With DFT (r2SCAN), we obtain for Cd₂SbPO₆ in Cmcm a formation energy per atom of -1.8 eV atom⁻¹.